a-HfO2 with a surface OH coverage of 6.7 per nm², reaction C6H4N3* + H2O → benzotriazole + OH* at a full inhibitor layer of benzotriazole (bound by benzotriazole + OH* → C6H4N3* + H2O; 4.2 per nm²), 1.19 nm² cell / r2SCAN+rVV10 (remark: one patch of a glass that a learned potential made) / Bader charge of the reacting Hf atom at the transition state: 2.69 e / Bader charge of the reacting O atom at the transition state: -1.28 e / Bader charge of the reacting H atom at the transition state: 0.60 e
NH2/H-terminated Si(100)-(2×1) (one of each per dimer, all NH2 on the same side of the dimer row), reaction [C4H9S]* + MoO2Cl2 → Cl* + [C4H9S]MoO2Cl at a full inhibitor layer of butanethiol (bound by BuSH + NH2* → C4H9S* + NH3; 3.4 per nm²), less one molecule per cell,, 1.18 nm² cell / r2SCAN+rVV10 / reacting Mo-S distance at the transition state: 2.49 Å / reacting Cl-Si distance at the transition state: 2.24 Å / reacting Mo-Cl distance at the transition state: 2.72 Å / reacting S-Si distance at the transition state: 2.85 Å
Ru(0001), with a quarter layer of O in hcp hollows (2×2), tetrakis(dimethylamido)hafnium adsorbed on a full inhibitor layer of (dimethylamino)trimethylsilane (bound by SiMe3(NMe2) → SiC3H9* + C2H6N*; 1.1 per nm²), less one molecule per cell,, 1.76 nm² cell / r2SCAN+rVV10 (remark: not checked against measurements) / molecular adsorption energy (negative if bound): -2.97 eV
bare TiSi2 (C54) (001), H2 adsorbed on a full inhibitor layer of 3-hexyne (bound by hexyne → C6H9* + H*; 2.6 per nm²), 1.57 nm² cell / RPBE//r2SCAN+rVV10 (remark: r2SCAN+rVV10 missed its lab check on layers' densities and losses; the slab has a lower form) / molecular adsorption energy (negative if bound): 0.19 eV
GaN(0001), with OH on three in four of the top Ga atoms and H2O on the rest, reaction O-H* + MoO2Cl2 → O-MoO2Cl* + HCl, 1.05 nm² cell / HSE06-D3(BJ)//r2SCAN+rVV10 (remark: not checked against measurements; other bonds change too; the polar slab has an unscreened field; the slab has a lower form) / reaction energy (from the separated reactants to the adsorbed products): -0.87 eV / reaction energy (from the separated reactants to the separated products): -0.45 eV / desorption energy of the gaseous product: 0.41 eV
a-MoO3 with 4.1 OH/nm² (Mo native oxide model), reaction O-H* + Ru(tmm)(CO)3 → O-Ru(CO)3(tmm·H)* (Ru(tmm)(CO)3 = tricarbonyl(trimethylenemethane)ruthenium) at a full inhibitor layer of aniline (bound by aniline + OH* → C6H6N* + H2O; 2.7 per nm²), 1.46 nm² cell, gas at 10 Pa / transition-state theory on r2SCAN+rVV10 (remark: not checked against measurements; a structure isn't fully relaxed; a surface atom is drawn up, over an unknown barrier; from a constrained structure, not a true saddle; one patch of a glass that a learned potential made; the product can fall back, so it assumes a further step that takes 1 s; with estimated vibrations) / log10 of the net rate per site in s⁻¹, ignoring competing reactions (150 °C): -16.1 / log10 of the net rate per site in s⁻¹, ignoring competing reactions (250 °C): -15.6 / log10 of the net rate per site in s⁻¹, ignoring competing reactions (350 °C): -15.2
a-Al2O3 with a surface OH coverage of 7.2 per nm², MoCl5 adsorbed on a full inhibitor layer of FC6H4NH2 (bound by FC6H4NH2 + OH* → C6H5NF* + H2O; 3.6 per nm²), 1.11 nm² cell, gas at 10 Pa / transition-state theory on optB88-vdW//r2SCAN+rVV10 (remark: not checked against measurements; one patch of a glass that a learned potential made; the adsorbed precursor is ionized, so this holds only at about one per cell; the slab has a lower form; with estimated vibrations) / log10 of the equilibrium fractional coverage by the intact molecule, ignoring reactions (400 °C): -5.8
distorted cubic TaN(100), bare, reaction Hf(NMe2)4 → C8H23HfN4* + H* (by C-H scission, with the H going to the surface's N; Hf(NMe2)4 = tetrakis(dimethylamido)hafnium), 1.54 nm² cell, gas at 10 Pa / transition-state theory on optB88-vdW//r2SCAN+rVV10 (remark: r2SCAN+rVV10 missed its lab check on sticking probabilities; a structure isn't fully relaxed; includes a rearrangement of the surface; its electronic state is in doubt; the ideal slab's distortion is peculiar to this cell; with estimated vibrations) / log10 of the rate constant of the reaction from the adsorbed state in s⁻¹ (250 °C): -0.8
clean platinum (111) surface, reaction Hf(OiPr)4 → C12H27HfO4* + H* (by C-H scission; Hf(OiPr)4 = tetraisopropoxohafnium), 1.67 nm² cell, gas at 10 Pa / transition-state theory on r2SCAN+rVV10 (remark: this method missed its lab check on sticking probabilities; its electronic state is in doubt) / log10 of the net rate per site in s⁻¹, ignoring competing reactions (150 °C): 4.1 / log10 of the net rate per site in s⁻¹, ignoring competing reactions (250 °C): 4.1 / log10 of the net rate per site in s⁻¹, ignoring competing reactions (350 °C): 4.0 / log10 of the net rate per site in s⁻¹, ignoring competing reactions (450 °C): 4.0
α-cristobalite SiO2(101) with 4.9 Cl per nm², reaction Cl* + RuO4 → RuO4Cl* (bound by one of its O in the place of that Cl), 1.63 nm² cell, gas at 10 Pa / transition-state theory on r2SCAN+rVV10 (remark: this method missed its lab check on sticking probabilities; the product can fall back, so it assumes a further step that takes 1 s) / log10 of the net rate per site in s⁻¹, ignoring competing reactions (150 °C): -15.8 / log10 of the net rate per site in s⁻¹, ignoring competing reactions (250 °C): -15.1 / log10 of the net rate per site in s⁻¹, ignoring competing reactions (350 °C): -14.6 / log10 of the net rate per site in s⁻¹, ignoring competing reactions (450 °C): -14.3
a-Si3N4 with an areal density of 4.3 per nm² for NH2 and 4.3 per nm² for NH, reaction N-H* + Ru(tmm)(CO)3 → N-Ru(CO)3(tmm·H)* (Ru(tmm)(CO)3 = tricarbonyl(trimethylenemethane)ruthenium) at a full inhibitor layer of octylphosphonic acid (bound by OctPO3H2 + NH2* → PC8H18O3* + NH3; 4.3 per nm²), less one molecule per cell,, 1.16 nm² cell, gas at 10 Pa / transition-state theory on HSE06-D3(BJ)//r2SCAN+rVV10 (remark: not checked against measurements; a lower path may exist; energies may be too low, as the slab itself rearranged; from a constrained structure, not a true saddle; its edge-sharing tetrahedra may be unusually reactive; one patch of a glass that a learned potential made; the final products' energy is unknown; the reference layer relaxed to a lower form; the slab has a lower form; with estimated vibrations) / log10 of the net rate per site in s⁻¹, ignoring competing reactions (150 °C): -64.0 / log10 of the net rate per site in s⁻¹, ignoring competing reactions (250 °C): -51.8 / log10 of the net rate per site in s⁻¹, ignoring competing reactions (350 °C): -43.6
clean tungsten (110) surface, MoOF4 adsorbed on a full inhibitor layer of butanethiol (bound by BuSH → C4H9S* + ½ H2; 6.1 per nm²), less one molecule per cell,, 1.48 nm² cell / transition-state theory on optB88-vdW//r2SCAN+rVV10 (remark: not checked against measurements; it binds more strongly between the inhibitors; the adsorbed precursor is ionized, so this holds only at about one per cell; the reference layer relaxed to a lower form; with estimated vibrations) / Arrhenius activation energy of molecular desorption (400 °C): 1.52 eV / log10 of the rate constant of molecular desorption in s⁻¹ (250 °C): 1.2 / log10 of the rate constant of molecular desorption in s⁻¹ (400 °C): 4.5 / log10 of the rate constant of molecular desorption in s⁻¹ (550 °C): 6.6
bare TiN(100) slab, reaction [C6H5N]H* + AlH3(NMe3) → [C6H5N]AlH2(NMe3)* + H2 (AlH3(NMe3) = trihydrido(trimethylamine)aluminium) at a full inhibitor layer of aniline (bound by aniline → C6H6N* + ½ H2; 4.5 per nm²), 1.78 nm² cell / optB88-vdW//r2SCAN+rVV10 (remark: not checked against measurements; its electronic state is in doubt) / activation barrier (from the adsorbed state): 2.32 eV
Si0.5Ge0.5(100)-(2×1), with one H on each dimer atom, tetrakis(ethylmethylamido)hafnium adsorbed, 1.22 nm² cell / transition-state theory on optB88-vdW//r2SCAN+rVV10 (remark: not checked against measurements; crowded by its periodic images; one random arrangement of the alloy) / Arrhenius activation energy of molecular desorption (250 °C): 1.01 eV / log10 of the rate constant of molecular desorption in s⁻¹ (150 °C): 7.4 / log10 of the rate constant of molecular desorption in s⁻¹ (250 °C): 9.7 / log10 of the rate constant of molecular desorption in s⁻¹ (350 °C): 11.3 / log10 of the rate constant of molecular desorption in s⁻¹ (450 °C): 12.4
amorphous TiO2 (4.1 OH/nm²) after O-H* + RuCp2 → O-Ru(C5H5)* + CpH, reaction Ru(C5H5)* + H2 → RuH(C5H5)* + H* (with that H on an atom that held the fragment), 1.46 nm² cell / HSE06-D3(BJ)//r2SCAN+rVV10 (remark: not checked against measurements; a lower path may exist; includes a rearrangement of the surface; one patch of a glass that a learned potential made) / activation barrier (from the adsorbed state): 1.18 eV
clean molybdenum (110) surface, reaction [C6H5N]H* + Al(iBu)3 → [C6H5N]Al(iBu)2* + isobutane (Al(iBu)3 = triisobutylaluminium) at a full inhibitor layer of aniline (bound by aniline → C6H6N* + ½ H2; 2.6 per nm²), 1.54 nm² cell / r2SCAN+rVV10 / reacting H-C distance at the transition state: 1.41 Å / reacting Al-N distance at the transition state: 3.11 Å / reacting N-H distance at the transition state: 1.38 Å / reacting Al-C distance at the transition state: 2.21 Å
bare Cu(111), bis(2,4-dimethylpentadienyl)ruthenium adsorbed on a full inhibitor layer of butanethiol (bound by BuSH → C4H9S* + ½ H2; 6.1 per nm²), 1.48 nm² cell, gas at 10 Pa / transition-state theory on optB88-vdW//r2SCAN+rVV10 (remark: not checked against measurements; with estimated vibrations) / log10 of the equilibrium fractional coverage by the intact molecule, ignoring reactions (250 °C): -10.1
native W oxide modelled as amorphous WO3 at an OH density of 4.1 nm⁻², after the reaction O-H* + MoOF4 → O-MoOF3* + HF, reaction MoOF3* + H2 → MoHF3(OH)*, 1.46 nm² cell, gas at 10 Pa / transition-state theory on ωB97M-V//r2SCAN+rVV10 (remark: not checked against measurements; from a constrained structure, not a true saddle; one patch of a glass that a learned potential made; the precursor's own reaction is doubtful; with estimated vibrations) / log10 of the rate constant of the reaction from the adsorbed state in s⁻¹ (250 °C): -10.3
clean cobalt (0001) surface, reaction Ru(tmm)(CO)3 → Ru(tmm)(CO)2* + CO* (Ru(tmm)(CO)3 = tricarbonyl(trimethylenemethane)ruthenium) at a full inhibitor layer of trimethoxy(propyl)silane (bound by Si(nPr)(OMe)3 → SiC6H15O3* + ½ H2; 1.4 per nm²), 1.47 nm² cell, gas at 10 Pa / transition-state theory on optB88-vdW//r2SCAN+rVV10 (remark: not checked against measurements; from a constrained structure, not a true saddle; the inhibitors move aside, over an unknown barrier; with estimated vibrations) / log10 of the forward rate per site in s⁻¹, ignoring the reverse reaction (250 °C): 4.2
hydroxylated monoclinic ZrO2(-111), with 4.5 bridging OH per nm², carrying the product of Ru(dmbd)(CO)3 → Ru(dmbd)(CO)2* + CO, H2 adsorbed, 1.33 nm² cell / transition-state theory on optB88-vdW//r2SCAN+rVV10 (remark: not checked against measurements) / log10 of the rate constant of molecular desorption in s⁻¹ (150 °C): 12.8
hydroxylated hexagonal La2O3(0001) (10.0 OH/nm²), reaction O-H* + MoCl5 → O-MoCl4* + HCl at a full inhibitor layer of aniline (bound by aniline + OH* → C6H6N* + H2O; 3.3 per nm²), 1.20 nm² cell / optB88-vdW//r2SCAN+rVV10 (remark: not checked against measurements; a surface atom is drawn up, over an unknown barrier; from a constrained structure, not a true saddle; the adsorbed precursor is ionized, so this holds only at about one per cell; the reference layer relaxed to a lower form; the slab has a lower form; the surface has many forms, and lower ones may exist; the true top may be higher) / activation barrier (from the adsorbed state): 1.22 eV
bare NiAl(110) slab, reaction Ru(tmm)(CO)3 → C7H5O3Ru* + H* (by C-H scission; Ru(tmm)(CO)3 = tricarbonyl(trimethylenemethane)ruthenium), 0.92 nm² cell, gas at 10 Pa / transition-state theory on r2SCAN+rVV10 (remark: this method missed its lab check on sticking probabilities; a higher saddle may lie on the way; assumes that the H is carried off; the adsorbed molecule has a nearly broken bond; with estimated vibrations) / log10 of the net rate per site in s⁻¹, ignoring competing reactions (150 °C): 4.1 / log10 of the net rate per site in s⁻¹, ignoring competing reactions (250 °C): 4.2 / log10 of the net rate per site in s⁻¹, ignoring competing reactions (350 °C): 4.1 / log10 of the net rate per site in s⁻¹, ignoring competing reactions (450 °C): 4.1
bare W-terminated WC(0001), reaction Hf(NMe2)4 → C8H23HfN4* + H* (by C-H scission; Hf(NMe2)4 = tetrakis(dimethylamido)hafnium) at a full inhibitor layer of aniline (bound by aniline → C6H6N* + ½ H2; 3.4 per nm²), 0.88 nm² cell, gas at 10 Pa / transition-state theory on rev-vdW-DF2//r2SCAN+rVV10 (remark: not checked against measurements; crowded by its periodic images; from a constrained structure, not a true saddle; the final products' energy is unknown; the layer has a lower form; with estimated vibrations) / log10 of the net rate per site in s⁻¹, ignoring competing reactions (150 °C): -21.6 / log10 of the net rate per site in s⁻¹, ignoring competing reactions (250 °C): -18.8 / log10 of the net rate per site in s⁻¹, ignoring competing reactions (350 °C): -16.9
AlN(0001), with NH2 on three in four of the top Al atoms and NH3 on the rest, carrying the product of Ru(chd)(CO)3 → Ru(chd)(CO)2* + CO, H2 adsorbed, 1.00 nm² cell / HSE06-D3(BJ)//r2SCAN+rVV10 (remark: not checked against measurements; the polar slab has an unscreened field) / molecular adsorption energy (negative if bound): -0.26 eV
Cu2O(100) (5.6 bridging OH/nm², a model of copper's native oxide) after O-H* + MoF6 → O-MoF5* + HF, with its product in place, H2 adsorbed, 1.43 nm² cell, gas at 10 Pa / transition-state theory on r2SCAN+rVV10 (remark: not checked against measurements; the precursor's own reaction is doubtful) / log10 of the equilibrium fractional coverage by the intact molecule, ignoring reactions (250 °C): -7.6